First-principles data

| crystal | space group | functional | result |
|---|---|---|---|
| C1 Ge1 Nb3 | Cmcm | r2SCAN | product of resistivity and electron mean free path along the least favourable axis 27.9 ×10⁻¹⁶ Ω m² |
| Zr4Zn | I4/m | r2SCAN | product of resistivity and electron mean free path along the least favourable axis 16.8 ×10⁻¹⁶ Ω m²; spin polarisation of the current 7 % |